Computed values

We ran r2SCAN on AgRu(PO4)2 (C2/m) (600 K) and found that its frequency below which heat is carried in 100 nm grains (50%) is 111 cm-1 and its frequency below which heat is carried in 100 nm grains (90%) is 351 cm-1.
We ran r2SCAN on CaYO(BO3) (Pnma) (300 K) and found that its frequency below which heat is carried in 100 nm grains (50%) is 99 cm-1 and its frequency below which heat is carried in 100 nm grains (90%) is 254 cm-1.
When holmium oxide fluoride (HoOF) (R-3m) (600 K) is calculated with r2SCAN, the frequency below which heat is carried in 100 nm grains (50%) is 85 cm-1 and the frequency below which heat is carried in 100 nm grains (90%) is 274 cm-1.
When Y3AuO6 (P-1) (at 300 K) is calculated with r2SCAN, the frequency below which heat is carried in 100 nm grains (50%) is 88 cm-1 and the frequency below which heat is carried in 100 nm grains (90%) is 261 cm-1.